{"compound": "K₂ZnTe₂", "space_group": "Ibam, #72", "method": "r2SCAN", "mass per unit volume [g/cm3]": 3.71, "energy above the convex hull of competing phases [meV per atom]": -51, "crystal binding energy relative to isolated atoms [eV atom⁻¹]": 2.59}
{"compound": "Na2Ca2N", "space_group": "R-3m", "method": "optB86b-vdW", "mass per unit volume [g/cm3]": 1.67, "energy above the convex hull of competing phases [meV per atom]": 7, "density of states at the Fermi energy [per eV per atom]": 0.38}
{"compound": "MgPt2Ga", "space_group": "Fm-3m", "method": "r2SCAN", "mass per unit volume [g/cm3]": 13.41, "energy above the convex hull of competing phases [meV per atom]": 73, "crystal binding energy relative to isolated atoms [eV atom⁻¹]": 4.72, "density of states at the Fermi energy [per eV per atom]": 0.40}
{"compound": "YIrC", "space_group": "P4₂/mmc, #131", "method": "r2SCAN+rVV10", "mass per unit volume [g/cm3]": 9.95, "energy above the convex hull of competing phases [meV per atom]": 32, "crystal binding energy relative to isolated atoms [eV atom⁻¹]": 7.16, "density of states at the Fermi energy [per eV per atom]": 0.40}